First-principles data

## Cd2SeTe (space group R-3m)
PET-OMAD-S (machine-learned potential) results
volume: 24.6 Å³/atom

## In2GaAsSb2 (space group P3m1), -1% uniaxial strain along [1-100]
PBE results
volume: 31.9 Å³/atom

## ScGa5Al2O12 (space group R3)
PBEsol results
volume: 9.7 Å³/atom

## Mn2Ni4ZnGe (space group C2/m), +2.4% uniaxial strain along [001]
PBEsol results
volume: 11.6 Å³/atom

## In2GaP3 (space group Imm2)
PBE results
volume: 24.5 Å³/atom

## VNbS4 (space group P-6m2)
rVV10 results
volume: 19.1 Å³/atom

## ScPbSe2I (space group I-4m2)
LDA results
volume: 33.0 Å³/atom

## TiV2RuO6 (space group R3), +1% biaxial strain in the (0001) plane
PBEsol results
volume: 10.0 Å³/atom

## Ta3Zr2NbN3 (space group Cm)
PET-OMat-S (machine-learned potential) results
volume: 14.3 Å³/atom

## chalcopyrite zinc silicon diarsenide
WC results
volume: 21.6 Å³/atom

## Cr3Co4CuO12 (space group Im-3)
PBE+U results
volume: 9.3 Å³/atom

## AlVO3 (space group R3c)
LDA results
volume: 9.0 Å³/atom